Computed values

Q: What does LAK give for Y2Sc4GaN7 (R3m)?
A: The effective mass of electrons is 0.34 m_0.

Task: estimate the GGA-PBEsol result for TaIrO4 (Pmmm).
Answer: ΔHf -1.83 eV per atom